First-principles data

| crystal | symmetry | case | method | remark | electron affinity [eV] |
|---|---|---|---|---|---|
| matlockite-type BaFCl | P4/nmm | (100) facet, film thickness 10.9 Å | HSE06 | - | 0.90 |
| RbScHgBr6 | P312 | (11-20) surface, 7.1 Å film | HSEsol | - | 4.06 |
| CdSnGe₂O₆ | C2/c | (001) facet, film thickness 7.9 Å | SG4 | - | 3.74 |
| PbSnS₂ | - | (10-10) film, slab thickness ca. 8 Å, Miller indices {211} in the underlying cubic lattice, Hg substitution at the outermost Pb positions | mBEEF | - | 4.51 |
| BaC₂ | C2/c | (010) facet, film thickness 7.1 Å | HSE06 | doubtful: the cells may differ in a second way, such as a distortion that only some of them made, so their differences needn't come from the stated change | 1.62 |
| RbLiBr₂ | Immm | (100) facet, film thickness 10.7 Å | HISS | - | 1.60 |
| CdZn3O4 | I-42m | (100) surface, 4.7 Å film | HSEsol | - | 5.80 |
| BaCuBiSe₃ | P2₁/m | (010) facet, film thickness 6.2 Å | r²SCAN | - | 3.31 |
| CuIrS2 | R-3m | (11-20) surface, 7.1 Å film | optB86b-vdW | - | 5.06 |
| K₂PtH₄ | P4₂/mnm | (100) facet, film thickness 5.6 Å | LDA | - | 1.90 |
| BaAl₂S₄ | I422 | (100) facet, film thickness 3.8 Å | PBEsol | - | 2.78 |
| In2STe2 | Imm2 | (100) surface, 6.5 Å film | r²SCAN | - | 4.07 |